First-principles data

Formula, Method, ⟨mh*⟩ [m₀]
enargite-type Cu3PS4, "r2SCAN+rVV10, averaged at 300 K", 1.02